compound & symmetry & system & method & result \\
\hline
Pb5S2Se2Te & C2/m & -1.5% uniaxial strain along [010] & PET-OMAD-S (machine-learned potential) & E(ε) − E(0) 2.583 meV atom⁻¹; uniaxial stress (tension positive) -2.001 GPa \\
vanadium nickel germanide (VNi7Ge2) & I4/mmm, tetragonal & - & optB88-vdW & average DOS within approximately ±0.2 eV of the Fermi level 0.470 states/eV per atom \\